Calculated properties

We ran PBE on Hf2MgO5(001) surface in Cmcm (5.2 Å film) and found that its electron affinity is 2.27 eV. When KNO3-III(11-20) surface (8.3 Å film) is calculated with PBE0@PBE, the electron affinity is 1.88 eV. We ran PBEsol on ordered In0.5Ga0.5P(11-20) surface in P3m1 (8.0 Å film) and found that its electron affinity is 3.81 eV. We ran r²SCAN+rVV10 on a 2D sheet of PbBr2 in P63mc (1 layer) and found that its electron affinity is 4.06 eV. When the (001) surface of rutile GeO2 in P42/mnm (10.2 Å film) is calculated with PBE, the electron affinity is 6.47 eV. We ran PBE+D3 on a 2D sheet of AlBN2 and found that its electron affinity is 1.65 eV. When the (110) surface of ScAlN2 in P4/mmm (17.2 Å film) is calculated with PBE, the electron affinity is 2.54 eV. We ran PBEsol on a 2D sheet of Pt2TeSSe2 (remark: doubtful) and found that its electron affinity is 4.23 eV. We ran HSE06@PBE on m-ZrO2(010) surface (10.4 Å film) and found that its electron affinity is 1.31 eV. Measurements on ZrO2 (phase not stated) find an electron affinity of 2.07 eV. We ran LDA on TiCs2BrICl4(100) surface in I4mm (3.7 Å film) and found that its electron affinity is 4.76 eV. When wurtzite ZnTe(10-10) surface in P63mc (7.4 Å film) is calculated with PBEsol, the electron affinity is 3.44 eV. Experimentally, ZnTe (zincblende, F-43m) has an electron affinity of 3.53 eV (300 K). We ran r²SCAN on GeSi3C3Sn(11-20) surface in R3m (8.4 Å film) and found that its electron affinity is 4.48 eV. We ran PBE on the (110) surface of rock-salt PbTe in Fm-3m (9.3 Å film) and found that its electron affinity is 3.83 eV. As measured, PbTe (cubic, Fm-3m) has an electron affinity of 4.6 eV (298 K). When rock salt MgTe(110) surface (16.7 Å film) is calculated with PBEsol+D3(BJ), the electron affinity is 4.33 eV. When ScInO3(11-20) surface in R3c (8.2 Å film) is calculated with PBE, the electron affinity is 4.54 eV. When a sheet of Sb2SeTe2 in Pm (2 layers) is calculated with HSE06@PBE (remark: doubtful), the electron affinity is 4.43 eV. We ran r²SCAN+rVV10 on a 2D sheet of SiSSe in P3m1 (2 layers) (remark: doubtful) and found that its electron affinity is 4.92 eV. When La2Si3N4O3(100) surface in P-421m (3.9 Å film) is calculated with WC, the electron affinity is 1.84 eV. When a 2D sheet of beta-GaS (1 layer) is calculated with optB88-vdW, the electron affinity is 3.73 eV. We ran PBE+D3(BJ) on wurtzite GaSb(10-10) surface in P63mc (11.2 Å film) and found that its electron affinity is 3.83 eV. As measured, GaSb (cubic, F-43m) has an electron affinity of 4.06 eV (300 K). When ordered CsBr0.5I0.5(110) surface in P4/mmm (9.3 Å film) is calculated with r²SCAN, the electron affinity is 1.02 eV. When ordered Ge0.25Si0.75(100) surface in C2/m (6.3 Å film, hydrogen-capped) is calculated with PBEsol, the electron affinity is 3.53 eV. When a 2D sheet of PAsO4 in Pnma (1 layer) is calculated with LDA, the electron affinity is 4.71 eV. We ran LDA on a 2D sheet of ZrPI in P3m1 (2 layers) (remark: doubtful) and found that its electron affinity is 5.97 eV. We ran PBEsol+D3 on a Pb dopant on an In site in a sheet of ordered In0.5Ga0.5Se (1 in 8) (remark: doubtful) and found that its electron affinity is 4.40 eV. When cubic BAs(110) surface in F-43m (10.1 Å film) is calculated with PBE, the electron affinity is 4.75 eV. We ran PBEsol on CoSbS(001) surface in P213 (8.6 Å film) and found that its electron affinity is 4.64 eV. We ran vdW-DF-C09 on a 2D sheet of MoCrW2O12 in Cm (2 layers) (remark: doubtful) and found that its electron affinity is 6.65 eV. We ran PBE on the (100) surface of Pb5S3Se2 in Imm2 (6.4 Å film) and found that its electron affinity is 3.86 eV. We ran WC on the (11-20) surface of Ga3P2As in P3m1 (7.8 Å film) and found that its electron affinity is 4.16 eV. When a 2D sheet of SnSSe in P63mc (1 layer) is calculated with PBEsol+D3(BJ) (remark: doubtful), the electron affinity is 5.32 eV. When a 2D sheet of sudovikovite (PtSe2) (2 layers) is calculated with optB88-vdW, the electron affinity is 4.78 eV.